Simulation summary

Compound, System, Method, Remark, "ΔEf per adsorbate at 0.6 nm^-2 vs. CH4(g) and H2(g), mean [eV]", "ΔEf per adsorbate at 1.3 nm^-2 vs. CH4(g) and H2(g), mean [eV]", "ΔEf per adsorbate at 1.9 nm^-2 vs. CH4(g) and H2(g), mean [eV]", "ΔEf per adsorbate at 2.5 nm^-2 vs. CH4(g) and H2(g), mean [eV]", "ΔEf per adsorbate at 3.1 nm^-2 vs. CH4(g) and H2(g), mean [eV]", "ΔEf per adsorbate at 4.4 nm^-2 vs. CH4(g) and H2(g), mean [eV]"
an adlayer of MeCp on Ru(0001), 1.59 nm² cell, r2SCAN+rVV10//rev-vdW-DF2, not checked against measurements, 4.51, 4.58, 4.67, 4.76, 5.30, 6.04